DFT results

According to r²SCAN, chalcopyrite BeGeN₂ (temperature: 300) has a r2SCAN-BTE phonon thermal conductivity at 300 K, maximised over all directions of 88.18 W/m-K, a lattice contribution to the thermal conductivity at 300 K (directional average, single isotope per element, r2SCAN + BTE) of 95.26 W/m-K, a four-phonon contribution to the total scattering rate of heat-carrying phonons at 300 K (BTE, r2SCAN) of 1.2 %, a κ-weighted median phonon MFP (r2SCAN, BTE, 300 K) of 256.8 nm, a r2SCAN phonon thermal conductivity in the a direction at 300 K from Boltzmann transport theory of 74.18 W/m-K and a κ_L along b at 300 K (r2SCAN, phonon BTE) of 74.18 W/m-K.
At the r²SCAN level, delafossite LaCuO2 (R-3m) (temperature: 300) shows a r2SCAN-BTE phonon thermal conductivity at 300 K, maximised over all directions of 20.03 W/m-K, a lattice contribution to the thermal conductivity at 300 K (directional average, single isotope per element, r2SCAN + BTE) of 15.02 W/m-K, a four-phonon contribution to the total scattering rate of heat-carrying phonons at 300 K (BTE, r2SCAN) of 18.8 %, a κ-weighted median phonon MFP (r2SCAN, BTE, 300 K) of 172.4 nm, a r2SCAN phonon thermal conductivity in the a direction at 300 K from Boltzmann transport theory of 12.43 W/m-K and a κ_L along b at 300 K (r2SCAN, phonon BTE) of 12.43 W/m-K.
According to r²SCAN, chalcopyrite MgSnSb₂ (temperature: 300) has a r2SCAN-BTE phonon thermal conductivity at 300 K, maximised over all directions of 10.01 W/m-K, a lattice contribution to the thermal conductivity at 300 K (directional average, single isotope per element, r2SCAN + BTE) of 9.93 W/m-K, a four-phonon contribution to the total scattering rate of heat-carrying phonons at 300 K (BTE, r2SCAN) of 16.2 %, a κ-weighted median phonon MFP (r2SCAN, BTE, 300 K) of 444.7 nm, a r2SCAN phonon thermal conductivity in the a direction at 300 K from Boltzmann transport theory of 9.66 W/m-K and a κ_L along b at 300 K (r2SCAN, phonon BTE) of 9.66 W/m-K.
At the r²SCAN level, VO (Pbcm) (temperature: 300, grain: 2) (remark: without scattering by spins) shows a r2SCAN-BTE phonon thermal conductivity at 300 K, maximised over all directions of 48.63 W/m-K, a lattice contribution to the thermal conductivity at 300 K (directional average, single isotope per element, r2SCAN + BTE) of 38.77 W/m-K, a r2SCAN phonon thermal conductivity in the a direction at 300 K from Boltzmann transport theory of 34.38 W/m-K, a κ_L along b at 300 K (r2SCAN, phonon BTE) of 33.21 W/m-K and a lattice thermal conductivity along the c axis at 300 K (BTE, r2SCAN) of 48.63 W/m-K.
At the r²SCAN level, Zn₅SeS₄ (I4̄) (temperature: 300) shows a r2SCAN-BTE phonon thermal conductivity at 300 K, maximised over all directions of 23.85 W/m-K, a lattice contribution to the thermal conductivity at 300 K (directional average, single isotope per element, r2SCAN + BTE) of 24.81 W/m-K, a four-phonon contribution to the total scattering rate of heat-carrying phonons at 300 K (BTE, r2SCAN) of 16.0 %, a κ-weighted median phonon MFP (r2SCAN, BTE, 300 K) of 251.0 nm, a r2SCAN phonon thermal conductivity in the a direction at 300 K from Boltzmann transport theory of 23.85 W/m-K and a κ_L along b at 300 K (r2SCAN, phonon BTE) of 23.85 W/m-K.
According to r²SCAN, Sn₅TeS₄ (Pnma) has a r2SCAN-BTE phonon thermal conductivity at 300 K, maximised over all directions of 1.79 W/m-K, a lattice contribution to the thermal conductivity at 300 K (directional average, single isotope per element, r2SCAN + BTE) of 1.17 W/m-K, a four-phonon contribution to the total scattering rate of heat-carrying phonons at 300 K (BTE, r2SCAN) of 9.2 %, a κ-weighted median phonon MFP (r2SCAN, BTE, 300 K) of 19.9 nm, a r2SCAN phonon thermal conductivity in the a direction at 300 K from Boltzmann transport theory of 0.56 W/m-K and a κ_L along b at 300 K (r2SCAN, phonon BTE) of 1.79 W/m-K.
At the r2SCAN+rVV10 level, AuIn₃Te₅ (P1) shows a r2SCAN-BTE phonon thermal conductivity at 300 K, maximised over all directions of 0.52 W/m-K.
At the r²SCAN level, Sc₃In₅O₁₂ (R3̄) (temperature: 300) shows a r2SCAN-BTE phonon thermal conductivity at 300 K, maximised over all directions of 8.78 W/m-K, a lattice contribution to the thermal conductivity at 300 K (directional average, single isotope per element, r2SCAN + BTE) of 8.68 W/m-K, a four-phonon contribution to the total scattering rate of heat-carrying phonons at 300 K (BTE, r2SCAN) of 2.6 %, a κ-weighted median phonon MFP (r2SCAN, BTE, 300 K) of 110.4 nm, a r2SCAN phonon thermal conductivity in the a direction at 300 K from Boltzmann transport theory of 8.63 W/m-K and a κ_L along b at 300 K (r2SCAN, phonon BTE) of 8.63 W/m-K.
At the r²SCAN level, MgAs2O6 (P-31m) (temperature: 300) shows a r2SCAN-BTE phonon thermal conductivity at 300 K, maximised over all directions of 24.81 W/m-K, a lattice contribution to the thermal conductivity at 300 K (directional average, single isotope per element, r2SCAN + BTE) of 19.83 W/m-K, a four-phonon contribution to the total scattering rate of heat-carrying phonons at 300 K (BTE, r2SCAN) of 4.0 %, a κ-weighted median phonon MFP (r2SCAN, BTE, 300 K) of 45.1 nm, a r2SCAN phonon thermal conductivity in the a direction at 300 K from Boltzmann transport theory of 24.81 W/m-K and a κ_L along b at 300 K (r2SCAN, phonon BTE) of 24.81 W/m-K.
According to r²SCAN, Al₂SiO₅ (I4₁/amd) (temperature: 300) has a r2SCAN-BTE phonon thermal conductivity at 300 K, maximised over all directions of 23.58 W/m-K, a lattice contribution to the thermal conductivity at 300 K (directional average, single isotope per element, r2SCAN + BTE) of 18.87 W/m-K, a four-phonon contribution to the total scattering rate of heat-carrying phonons at 300 K (BTE, r2SCAN) of 6.8 %, a κ-weighted median phonon MFP (r2SCAN, BTE, 300 K) of 29.1 nm, a r2SCAN phonon thermal conductivity in the a direction at 300 K from Boltzmann transport theory of 23.58 W/m-K and a κ_L along b at 300 K (r2SCAN, phonon BTE) of 23.58 W/m-K. In the lab, Al2SiO5 (sillimanite, Pnma) shows a thermal conductivity of 9.08 W/(m K) (298 K, natural).
According to r²SCAN, AgCuMgGeTe₄ (I4̄) (temperature: 300) has a r2SCAN-BTE phonon thermal conductivity at 300 K, maximised over all directions of 2.49 W/m-K, a lattice contribution to the thermal conductivity at 300 K (directional average, single isotope per element, r2SCAN + BTE) of 2.45 W/m-K, a four-phonon contribution to the total scattering rate of heat-carrying phonons at 300 K (BTE, r2SCAN) of 19.8 %, a κ-weighted median phonon MFP (r2SCAN, BTE, 300 K) of 91.6 nm, a r2SCAN phonon thermal conductivity in the a direction at 300 K from Boltzmann transport theory of 2.49 W/m-K and a κ_L along b at 300 K (r2SCAN, phonon BTE) of 2.49 W/m-K.
At the r2SCAN+rVV10 level, HgZnSe₂ (P3₂21) shows a r2SCAN-BTE phonon thermal conductivity at 300 K, maximised over all directions of 1.57 W/m-K.
At the r²SCAN level, Cu₃TaTe₄ (Fmm2) shows a r2SCAN-BTE phonon thermal conductivity at 300 K, maximised over all directions of 2.74 W/m-K.
At the r²SCAN level, Zn₃BeSe₄ (P4̄3m) shows a r2SCAN-BTE phonon thermal conductivity at 300 K, maximised over all directions of 15.97 W/m-K.
At the r²SCAN level, Be₃Si₂O₇ (R32) (temperature: 300) shows a r2SCAN-BTE phonon thermal conductivity at 300 K, maximised over all directions of 22.40 W/m-K, a lattice contribution to the thermal conductivity at 300 K (directional average, single isotope per element, r2SCAN + BTE) of 15.27 W/m-K, a four-phonon contribution to the total scattering rate of heat-carrying phonons at 300 K (BTE, r2SCAN) of 9.0 %, a κ-weighted median phonon MFP (r2SCAN, BTE, 300 K) of 56.9 nm, a r2SCAN phonon thermal conductivity in the a direction at 300 K from Boltzmann transport theory of 11.67 W/m-K and a κ_L along b at 300 K (r2SCAN, phonon BTE) of 11.67 W/m-K.
At the r2SCAN+rVV10 level, Au₂InAlTe₄ (I222) (temperature: 300) shows a r2SCAN-BTE phonon thermal conductivity at 300 K, maximised over all directions of 1.64 W/m-K, a lattice contribution to the thermal conductivity at 300 K (directional average, single isotope per element, r2SCAN + BTE) of 1.28 W/m-K, a four-phonon contribution to the total scattering rate of heat-carrying phonons at 300 K (BTE, r2SCAN) of 17.8 %, a κ-weighted median phonon MFP (r2SCAN, BTE, 300 K) of 48.3 nm, a r2SCAN phonon thermal conductivity in the a direction at 300 K from Boltzmann transport theory of 1.64 W/m-K and a κ_L along b at 300 K (r2SCAN, phonon BTE) of 0.65 W/m-K.
At the r²SCAN level, CrVO4-type VPO₄ (temperature: 300) (remark: without scattering by spins) shows a r2SCAN-BTE phonon thermal conductivity at 300 K, maximised over all directions of 25.80 W/m-K, a lattice contribution to the thermal conductivity at 300 K (directional average, single isotope per element, r2SCAN + BTE) of 21.43 W/m-K, a r2SCAN phonon thermal conductivity in the a direction at 300 K from Boltzmann transport theory of 25.80 W/m-K, a κ_L along b at 300 K (r2SCAN, phonon BTE) of 20.23 W/m-K and a lattice thermal conductivity along the c axis at 300 K (BTE, r2SCAN) of 18.21 W/m-K.
According to r²SCAN, CsSnBi (P4̄m2) has a r2SCAN-BTE phonon thermal conductivity at 300 K, maximised over all directions of 0.22 W/m-K.
At the r²SCAN level, TaNb₂B₃O₁₂ (I4₁/amd) (temperature: 300) shows a r2SCAN-BTE phonon thermal conductivity at 300 K, maximised over all directions of 35.43 W/m-K, a lattice contribution to the thermal conductivity at 300 K (directional average, single isotope per element, r2SCAN + BTE) of 32.25 W/m-K, a four-phonon contribution to the total scattering rate of heat-carrying phonons at 300 K (BTE, r2SCAN) of 2.2 %, a κ-weighted median phonon MFP (r2SCAN, BTE, 300 K) of 184.3 nm, a r2SCAN phonon thermal conductivity in the a direction at 300 K from Boltzmann transport theory of 30.50 W/m-K and a κ_L along b at 300 K (r2SCAN, phonon BTE) of 30.50 W/m-K.
According to r2SCAN+rVV10, Cs₃NbTe₄ (Pnma) (temperature: 300) has a r2SCAN-BTE phonon thermal conductivity at 300 K, maximised over all directions of 0.19 W/m-K, a lattice contribution to the thermal conductivity at 300 K (directional average, single isotope per element, r2SCAN + BTE) of 0.18 W/m-K, a four-phonon contribution to the total scattering rate of heat-carrying phonons at 300 K (BTE, r2SCAN) of 25.6 %, a κ-weighted median phonon MFP (r2SCAN, BTE, 300 K) of 2.5 nm, a r2SCAN phonon thermal conductivity in the a direction at 300 K from Boltzmann transport theory of 0.17 W/m-K and a κ_L along b at 300 K (r2SCAN, phonon BTE) of 0.19 W/m-K.
At the r²SCAN level, RaNiO₃ (P6₃/mmc) (temperature: 300) shows a r2SCAN-BTE phonon thermal conductivity at 300 K, maximised over all directions of 58.79 W/m-K, a lattice contribution to the thermal conductivity at 300 K (directional average, single isotope per element, r2SCAN + BTE) of 23.45 W/m-K, a four-phonon contribution to the total scattering rate of heat-carrying phonons at 300 K (BTE, r2SCAN) of 11.9 %, a κ-weighted median phonon MFP (r2SCAN, BTE, 300 K) of 41.3 nm, a r2SCAN phonon thermal conductivity in the a direction at 300 K from Boltzmann transport theory of 3.37 W/m-K and a κ_L along b at 300 K (r2SCAN, phonon BTE) of 3.37 W/m-K.
According to r2SCAN+rVV10, MgCdSe4 (R-3) (temperature: 300) has a r2SCAN-BTE phonon thermal conductivity at 300 K, maximised over all directions of 1.64 W/m-K, a lattice contribution to the thermal conductivity at 300 K (directional average, single isotope per element, r2SCAN + BTE) of 1.62 W/m-K, a four-phonon contribution to the total scattering rate of heat-carrying phonons at 300 K (BTE, r2SCAN) of 7.4 %, a κ-weighted median phonon MFP (r2SCAN, BTE, 300 K) of 41.1 nm, a r2SCAN phonon thermal conductivity in the a direction at 300 K from Boltzmann transport theory of 1.58 W/m-K and a κ_L along b at 300 K (r2SCAN, phonon BTE) of 1.58 W/m-K.
At the r2SCAN+rVV10 level, RbAgCdTe2 (Pnma) (temperature: 300) shows a r2SCAN-BTE phonon thermal conductivity at 300 K, maximised over all directions of 0.60 W/m-K, a lattice contribution to the thermal conductivity at 300 K (directional average, single isotope per element, r2SCAN + BTE) of 0.53 W/m-K, a four-phonon contribution to the total scattering rate of heat-carrying phonons at 300 K (BTE, r2SCAN) of 12.8 %, a κ-weighted median phonon MFP (r2SCAN, BTE, 300 K) of 16.8 nm, a r2SCAN phonon thermal conductivity in the a direction at 300 K from Boltzmann transport theory of 0.45 W/m-K and a κ_L along b at 300 K (r2SCAN, phonon BTE) of 0.60 W/m-K.
At the r2SCAN+rVV10 level, CdIn₂SnP₄ (I4̄) (temperature: 300) shows a r2SCAN-BTE phonon thermal conductivity at 300 K, maximised over all directions of 25.33 W/m-K, a lattice contribution to the thermal conductivity at 300 K (directional average, single isotope per element, r2SCAN + BTE) of 25.82 W/m-K, a four-phonon contribution to the total scattering rate of heat-carrying phonons at 300 K (BTE, r2SCAN) of 20.8 %, a κ-weighted median phonon MFP (r2SCAN, BTE, 300 K) of 394.5 nm, a r2SCAN phonon thermal conductivity in the a direction at 300 K from Boltzmann transport theory of 25.33 W/m-K and a κ_L along b at 300 K (r2SCAN, phonon BTE) of 25.33 W/m-K.
At the r2SCAN+rVV10 level, LaCuTeSe (P2₁/c) shows a r2SCAN-BTE phonon thermal conductivity at 300 K, maximised over all directions of 2.42 W/m-K.
At the r²SCAN level, MgGa₁₂O₁₉ (R3̄) (temperature: 300) shows a r2SCAN-BTE phonon thermal conductivity at 300 K, maximised over all directions of 7.05 W/m-K, a lattice contribution to the thermal conductivity at 300 K (directional average, single isotope per element, r2SCAN + BTE) of 7.02 W/m-K, a four-phonon contribution to the total scattering rate of heat-carrying phonons at 300 K (BTE, r2SCAN) of 14.4 %, a κ-weighted median phonon MFP (r2SCAN, BTE, 300 K) of 65.0 nm, a r2SCAN phonon thermal conductivity in the a direction at 300 K from Boltzmann transport theory of 7.05 W/m-K and a κ_L along b at 300 K (r2SCAN, phonon BTE) of 7.05 W/m-K.
According to r²SCAN, CuZn₂GaSe₄ (I4̄) (temperature: 300) has a r2SCAN-BTE phonon thermal conductivity at 300 K, maximised over all directions of 9.50 W/m-K, a lattice contribution to the thermal conductivity at 300 K (directional average, single isotope per element, r2SCAN + BTE) of 9.55 W/m-K, a four-phonon contribution to the total scattering rate of heat-carrying phonons at 300 K (BTE, r2SCAN) of 12.9 %, a κ-weighted median phonon MFP (r2SCAN, BTE, 300 K) of 164.4 nm, a r2SCAN phonon thermal conductivity in the a direction at 300 K from Boltzmann transport theory of 9.50 W/m-K and a κ_L along b at 300 K (r2SCAN, phonon BTE) of 9.50 W/m-K.
At the r2SCAN+rVV10 level, Sn₄Se₃S (Pm) (temperature: 300) shows a r2SCAN-BTE phonon thermal conductivity at 300 K, maximised over all directions of 2.83 W/m-K, a lattice contribution to the thermal conductivity at 300 K (directional average, single isotope per element, r2SCAN + BTE) of 1.66 W/m-K, a four-phonon contribution to the total scattering rate of heat-carrying phonons at 300 K (BTE, r2SCAN) of 13.0 %, a κ-weighted median phonon MFP (r2SCAN, BTE, 300 K) of 14.0 nm, a r2SCAN phonon thermal conductivity in the a direction at 300 K from Boltzmann transport theory of 1.24 W/m-K and a κ_L along b at 300 K (r2SCAN, phonon BTE) of 2.83 W/m-K.
At the r²SCAN level, GdAlO₃ perovskite (temperature: 300) (remark: without scattering by spins) shows a r2SCAN-BTE phonon thermal conductivity at 300 K, maximised over all directions of 11.11 W/m-K, a lattice contribution to the thermal conductivity at 300 K (directional average, single isotope per element, r2SCAN + BTE) of 10.24 W/m-K, a r2SCAN phonon thermal conductivity in the a direction at 300 K from Boltzmann transport theory of 11.11 W/m-K, a κ_L along b at 300 K (r2SCAN, phonon BTE) of 8.94 W/m-K and a lattice thermal conductivity along the c axis at 300 K (BTE, r2SCAN) of 10.37 W/m-K.
At the r²SCAN level, SiTe₂ (P2₁/c) (temperature: 300) shows a r2SCAN-BTE phonon thermal conductivity at 300 K, maximised over all directions of 0.94 W/m-K, a lattice contribution to the thermal conductivity at 300 K (directional average, single isotope per element, r2SCAN + BTE) of 0.82 W/m-K, a four-phonon contribution to the total scattering rate of heat-carrying phonons at 300 K (BTE, r2SCAN) of 10.9 %, a κ-weighted median phonon MFP (r2SCAN, BTE, 300 K) of 26.0 nm, a r2SCAN phonon thermal conductivity in the a direction at 300 K from Boltzmann transport theory of 0.86 W/m-K and a κ_L along b at 300 K (r2SCAN, phonon BTE) of 0.94 W/m-K.
According to r²SCAN, RbBaSb (P6₃/mmc) (temperature: 300) has a r2SCAN-BTE phonon thermal conductivity at 300 K, maximised over all directions of 1.01 W/m-K, a lattice contribution to the thermal conductivity at 300 K (directional average, single isotope per element, r2SCAN + BTE) of 0.98 W/m-K, a four-phonon contribution to the total scattering rate of heat-carrying phonons at 300 K (BTE, r2SCAN) of 16.0 %, a κ-weighted median phonon MFP (r2SCAN, BTE, 300 K) of 9.6 nm, a r2SCAN phonon thermal conductivity in the a direction at 300 K from Boltzmann transport theory of 0.96 W/m-K and a κ_L along b at 300 K (r2SCAN, phonon BTE) of 0.96 W/m-K.
At the r2SCAN+rVV10 level, InGa₂AlSb₄ (I4̄2m) (temperature: 300) shows a r2SCAN-BTE phonon thermal conductivity at 300 K, maximised over all directions of 18.24 W/m-K, a lattice contribution to the thermal conductivity at 300 K (directional average, single isotope per element, r2SCAN + BTE) of 17.52 W/m-K, a four-phonon contribution to the total scattering rate of heat-carrying phonons at 300 K (BTE, r2SCAN) of 15.5 %, a κ-weighted median phonon MFP (r2SCAN, BTE, 300 K) of 405.3 nm, a r2SCAN phonon thermal conductivity in the a direction at 300 K from Boltzmann transport theory of 18.24 W/m-K and a κ_L along b at 300 K (r2SCAN, phonon BTE) of 18.24 W/m-K.